Computed values

Task: estimate the r²SCAN+rVV10 result for C6HN2OS4 [No. 43].
Answer: 2p orbital population per C atom (occupied states) 2.4, normalized first moment of the occupied C 2p projected density of states about EF -6.84 eV, 1s orbital population per H atom (occupied states) 0.7, normalized first moment of the occupied H 1s projected density of states about EF -8.09 eV, 2p orbital population per O atom (occupied states) 4.6 and normalized first moment of the occupied O 2p projected density of states about EF -4.55 eV

Task: estimate the r2SCAN meta-GGA result for Sr2GaAlS5 [Cmc21].
Answer: 4s orbital population per Ga atom (occupied states) 0.9, centre of gravity of the occupied Ga 4s states with respect to the top of the valence band -7.48 eV, 4p orbital population per Ga atom (occupied states) 1.7, 3p orbital population per Al atom (occupied states) 1.6, 3p orbital population per S atom (occupied states) 5.0 and centre of gravity of the occupied S 3p states with respect to the top of the valence band -1.96 eV